First-principles data

crystal, space group, case, functional, remark, result
Ni-Al compound NiAl, "Pm-3m, no. 221", "sulfur trapped by the aluminum vacancy, S coordination: 8 Ni + 6 Al, vacancy E_f included, S ref.: H2S with H2 evolved, Al ref.: pure element", RPBE on rescaled r²SCAN geometries, not checked against measurements, solution energy without ZPE correction 2.85 eV; solution energy including r2SCAN zero-point energy 2.73 eV
dissociative attachment process e + CrI2 → I⁻ + CrI in the gas phase, -, -, ωB97M-V//ωB97X-D3(BJ), not checked against measurements, minimum energy thermochemically required for the reaction at 0 K -0.60 eV
gaseous Ca(OH)2, -, name: dihydroxocalcium, binary-encounter-Bethe (BEB) theory on Hartree-Fock orbitals with an ωB97M-V threshold, not checked against measurements, 70 eV total electron ionisation (EI) cross-section 7.27 Å²; 100 eV total electron ionisation (EI) cross-section 7.15 Å²; 200 eV total electron ionisation (EI) cross-section 5.82 Å²; 500 eV total electron ionisation (EI) cross-section 3.50 Å²; 1000 eV total electron ionisation (EI) cross-section 2.14 Å²
Cl-terminated monoclinic HfO2(-111) (2.3 terminal and 6.9 bridging Cl nm⁻²), -, "reaction Cl* + MoOCl4 → MoOCl5* (bound by one of its O in the place of that Cl), supercell area 1.31 nm², p_gas = 10 Pa", transition-state theory on rev-vdW-DF2//r²SCAN+rVV10, "this method missed its lab check on sticking probabilities; includes the strain of a crowded layer; the product can fall back, so it assumes a further step that takes 1 s", "log10(r_net / s⁻¹) per site at 150 °C, competing reactions neglected -14.4; log10(r_net / s⁻¹) per site at 250 °C, competing reactions neglected -14.3; log10(r_net / s⁻¹) per site at 350 °C, competing reactions neglected -14.2; log10(r_net / s⁻¹) per site at 450 °C, competing reactions neglected -14.1"
polar orthorhombic (Pca21) HfO2 with Al on 6.25% of the cation sites and F on 3.12% of the anion sites, -, "fully relaxed, one Hf30Al2O62F2 special quasirandom structure (SQS), single-domain, x_1 along the long axis and x_3 along P, with P referenced to fluorite", DFT-LDA, not checked against measurements, "piezoelectric strain coefficient d33 -3.3 pm/V; piezoelectric strain coefficient d31 -4.1 pm/V; piezoelectric strain coefficient d32 -0.4 pm/V; piezoelectric strain coefficient d15 -11.3 pm/V; piezoelectric strain coefficient d24 6.9 pm/V; thin-film piezoelectric coefficient d33,f along c, substrate-clamped -4.53 pm/V"
H2 adsorbed on Ru(0001) precovered with 1.3 dmbd per nm², -, "1.59 nm² cell, dmbd: 2,3-dimethylbutadiene", optB88-vdW//rev-vdW-DF2, the same calculation in rev-vdW-DF2 missed its lab check on clean surfaces; it may split as it lands; the clean surface's cell may differ in width, ΔE_ads relative to the clean surface (positive = weaker adsorption) 0.05 eV
Cu, "Fm-3m, no. 225", "Ta_Cu-N_i pair, 1.90 Å pair in a 108-site cell, 4 host atoms common to both first shells, N–Cu coordination number 5", r2SCAN meta-GGA, not checked against measurements, binding energy (positive for attraction) 1.361 eV
amorphous gallium zinc oxide with an atomic Ga:Zn ratio of 1:5, -, "Zn atom (neighbours O at 1.93, 1.93 and 2.01 Å; H at 1.78 Å; nearest metal Zn at 2.71 Å; 1.78 Å from the defect) at an O vacancy holding one H (charge +1; as H on metal; the missing O was bonded to 4 Zn; nearest metals Zn at 1.8 Å, Zn at 1.9 Å, Zn at 1.9 Å, Zn at 2.7 Å and Ga at 3.8 Å)", LAK on r²SCAN geometries, such values missed their lab check; a learned potential made the glass, ⁶⁷Zn NQCC (C_Q) -15.3 MHz; EFG asymmetry parameter η 0.36
Sn at the Σ19 (116)[1-10] symmetric tilt grain boundary in bcc Mo, -, one solute atom per 0.61 nm², RPBE, only its sign in r2SCAN was checked against measurements, "ΔW_sep per solute atom (Rice-Wang), as-cleaved solute site, negative for embrittlement -1.05 eV"
bare amorphous InGaZnO4, -, "surface Zn atom (bonded to 3 O, and to N of the adsorbate; 1.6 Å below the adsorbate-free surface's top heavy atom) beside intact adsorbed NH3, coverage 0.86 per nm²", PBEsol ΔSCF on r²SCAN+rVV10 geometries, "its lab check passed, but had no case like this; one small patch, and a learned potential made the glass", XPS chemical shift of Zn 2p3/2 from the substrate component 0.40 eV
hydroxylated monoclinic ZrO2(-111) surface (4.5 bridging OH/nm²), -, "C atom (bonded to 2 C and O) of intact adsorbed hexafluoroacetylacetone (enol), coverage = 0.75/nm2", r²SCAN ΔSCF on r²SCAN+rVV10 geometries, "not checked against measurements; at best metastable, as a reacted form is lower; a bond of the surface opens", "C 1s BE shift from the C site in an isolated Hhfac molecule coordinated to O and 2 C (adjacent non-hydrogen atoms at 1.23, 1.43 and 1.54 Å) -2.52 eV; initial-state part of the C 1s shift (relative to C bonded to O and 2 C in gaseous Hhfac, 1.23, 1.43 and 1.54 Å from its heavy neighbours) -1.24 eV; final-state (screening) part of the C 1s shift (relative to C bonded to O and 2 C in gaseous Hhfac, 1.23, 1.43 and 1.54 Å from its heavy neighbours) -1.28 eV"
calcium platinum germanide CaPt2Ge2, "P4/nmm, no. 129", geometry optimized at the r²SCAN level, DFT (PBEsol), -, mean Fermi velocity v_F 6.13 ×10⁵ m/s